When L12 PtCo₃ (-1.6% biaxial strain in the (110) plane) is calculated with PET-OMat-S (machine-learned potential), the energy difference ΔE with respect to the unstrained lattice is 10.26 meV per atom and the mean in-plane normal stress in the tension-positive convention is -9.800 GPa.